First-principles data

Task: estimate the r2SCAN+rVV10 result for PtZnSn [Pnma].
Answer: magnetic moment 0.0 μ_B/atom